DFT results

Q: What does r²SCAN+rVV10 give for a (110)-oriented surface of CoRuScZr [F-43m] (t_film = 6.7 Å)?
A: The WF is 4.29 eV.

Task: estimate the r2SCAN meta-GGA result for AlGaP2Se4Te4 [P1].
Answer: formation energy from the elements -0.25 eV/atom

Q: What does r²SCAN+SOC give for a (110)-oriented surface of C2Hf2N3Zr3 [I4/mmm] (t_film = 9.2 Å) (remark: doubtful: it includes the strain energy of another functional's geometry)?
A: The surface energy per unit area is 1.62 J/m².

Task: estimate the r2SCAN meta-GGA result for a (110)-oriented slab of Al2AuSc3 (~10 Å thick).
Answer: WF 3.58 eV

Task: estimate the r2SCAN meta-GGA result for CSi4Sn3 [Pmm2].
Answer: density of states within about 0.4 eV of the Fermi energy 0.144 states/eV per atom

Q: What does DFT (PBEsol) give for the (010) surface of Ga3Al2P4Sb [Cm] (3.9 Å film)?
A: The surface energy per unit area is 0.66 J/m².

Q: What does N12 give for Mo2Ti [I4/mmm]?
A: The density of states within about 0.4 eV of the Fermi energy is 0.902 states/eV per atom.

Q: What does rMS-RPBEl give for a neutral missing sulfur atom (v_S) (site 1 of 2) in Mo3NbS2Se6 [P3m1] (36-atom cell, chemical potentials of the pure elements) (remark: doubtful: it includes the strain energy of another functional's geometry)?
A: The energy of formation is 2.90 eV.

Task: estimate the DFT (PBEsol) result for thallium-site indium (In_Tl) (site 1 of 2) in Br6GeHgTl2 [R3] (1-in-6 replacement).
Answer: unit-cell edge length a 7.640 Å, cell parameter along the c axis 18.85 Å, mean dopant-site bond length (CN = 6) 3.291 Å and atomic volume change ΔΩ/Ω0 -0.031 %

Task: estimate the BLYP result for Cs4PdPtTe4 [C2/m].
Answer: conduction-band effective mass 0.66 m_0

Q: What does AM05 give for a (101)-oriented surface of Co2CuPt3 [P4/mmm] (t_film = 5.2 Å)?
A: The density of states within about 0.2 eV of the Fermi energy is 1.163 states/eV per atom, the degree of spin polarisation around EF is -52.53 % and the maximum local spin moment is 2.018 μ_B.

Q: What does r2SCAN meta-GGA give for Cl substituting for Se in a sheet of Mo2SSeTe2 (1 in 6) (remark: doubtful)?
A: The substitution energy E_sub is 0.78 eV.

Q: What does r²SCAN+D3(BJ)-ATM give for nitrogen-site selenium (Se_N) (next to 1 In and 5 Sc) in InN3Sc2 [P4/mmm] (1-in-24 replacement)?
A: The substitution energy E_sub is 3.04 eV.

Q: What does DFT (PBEsol) give for Cl6K2S [C2/m] (remark: doubtful)?
A: The conduction-band effective mass is 0.47 m_0.

Task: estimate the HSE06 hybrid DFT result for GaMo2W [P42/mmc].
Answer: formation energy from the elements -0.10 eV/atom

Q: What does DFT (PBEsol) give for vanadium-site cadmium (Cd_V) in ilmenite-type CuO3V [R-3] (1-in-8 replacement)?
A: The net magnetic moment of the simulation cell (spin only) is 3 μ_B and the maximum local spin moment is 0.346 μ_B.